DFT results

When MgGa2SiAs4 [I-42m] is calculated with G0W0 with spin-orbit coupling, the computed band gap is 1.7 eV.

We ran DFT-r2SCAN on Zn12Sn5Si7N24 [C2] and found that its ΔH_f is -0.6 eV atom⁻¹.

When orthorhombic SiSe [No. 63] is calculated with DFT-HSE06, the computed band gap is 0.5 eV.

When rhombohedral TlHf12C8Sb8 [No. 166] is calculated with DFT-r2SCAN, the density ρ is 9.49 g/cm3, the E_hull (compound itself excluded from the hull) is 2 meV/atom, the cohesive energy per atom is 6.30 eV atom⁻¹ and the total DOS at the Fermi energy is 0.23 per eV per atom.

We ran r2SCAN+rVV10 on triclinic HfGe2MoTe3O2F16 [No. 1] and found that its modulus of rigidity is 10 GPa and its Young's modulus is 26 GPa.

When triclinic Au3K2Si4O8 [No. 2] is calculated with DFT-r2SCAN, the atomic volume is 17 A^3/atom.

We ran r2SCAN+rVV10 on the (311) surface of cubic Ga13Cs6Ge13As8 [No. 216] and found that its surface energy σ is 0.7 J/m^2.

We ran r2SCAN+rVV10 on hexagonal Ti6KSb8 [No. 191] and found that its weighted surface energy of the Wulff shape is 0.47 J/m^2, its Wulff area fraction of the main facet family is 65 %, its flatness of the Wulff polyhedron is 3.97, its equilibrium crystal shape (ECS) elongation is 1, its particle sphericity from the Wulff construction is 0.68 and its ΔE_f (5 nm particle) is -0.366 eV atom⁻¹.

We ran DFT-r2SCAN on monoclinic Ta3ZrC3As2 [No. 10] and found that its density ρ is 9.98 g/cm3, its E_hull (compound itself excluded from the hull) is 136 meV/atom, its cohesive energy per atom is 7.10 eV atom⁻¹ and its total DOS at the Fermi energy is 0.29 per eV per atom.

We ran DFT-HSE06 on monoclinic Bi2O3 [No. 5] and found that its computed E_g (direct) is 3.75 eV, its density ρ is 8.19 g/cm3 and its E_hull (compound itself excluded from the hull) is 35 meV/atom. Measurements on Bi2O3 (bismite, P21/c) find a density of 9 g/cm³. Measurements on Bi2O3 (β, tetragonal, P-421c) find a band gap of 2.58 eV.

We ran DFT-r2SCAN on triclinic Hf2B2O7 [No. 2] and found that its density ρ is 8.15 g/cm3, its E_hull (compound itself excluded from the hull) is 68 meV/atom and its cohesive energy per atom is 7.27 eV atom⁻¹.

We ran DFT-r2SCAN on LaZr2Pt [P42/n] and found that its magnetization M is 0.0 μB/atom.

We ran r2SCAN+rVV10 on rhombohedral InScSi2Se6 [No. 146] and found that its ΔH_f is -0.9 eV atom⁻¹.

When the (100) surface of rutile TiO2 (slab: large) is calculated with the study of adsorption in HSE06+D4 (starting from r2SCAN's structures), the OH adsorption energy (HSE06+D4) is 2.05 eV.

We ran r2SCAN+rVV10 on cubic TiZr3Ba4O12 [No. 229] and found that its atomic volume is 14 A^3/atom.

We ran DFT-r2SCAN on orthorhombic Fe2As [No. 38] and found that its ΔH_f is 0.0 eV atom⁻¹.

When tetragonal Zr5AsSe4 [No. 139] is calculated with r2SCAN+rVV10, the atomic volume is 21 A^3/atom.

When orthorhombic BeY2O4 [No. 62] is calculated with DFT-r2SCAN, the bulk modulus is 118 GPa.

When KCuGeS3 [P2221] is calculated with DFT-r2SCAN, the density ρ is 3.53 g/cm3, the E_hull (compound itself excluded from the hull) is 46 meV/atom and the cohesive energy per atom is 3.63 eV atom⁻¹.

We ran r2SCAN+rVV10 on orthorhombic GaY2S [No. 63] and found that its magnetization M is 0.0 μB/atom.

When the (100) surface of WTe3O12 [P-1] is calculated with DFT-r2SCAN, the surface energy σ is 1.3 J/m^2.

We ran DFT-r2SCAN on the (20-21) surface of hexagonal ZnMg2 [No. 194] and found that its surface energy σ is 0.6 J/m^2.

We ran r2SCAN+rVV10 on tetragonal Bi2Pb2Pt [No. 100] and found that its ΔH_f is -0.1 eV atom⁻¹.

We ran DFT-PBEsol on rhombohedral BaZn2As2O8 [No. 148] and found that its density ρ is 5.37 g/cm3 and its E_hull (compound itself excluded from the hull) is 25 meV/atom.